Calculated properties

r²SCAN+rVV10 gives CuSm2RbSe4 (space group Cmcm) (remark: without LO-TO splitting) an ω_max(Γ) of 209 cm^-1.
DFT-r2SCAN gives ordered ZnSn0.5Si0.5As2 (space group I-42m) (remark: without LO-TO splitting) an ω_max(Γ) of 407 cm^-1.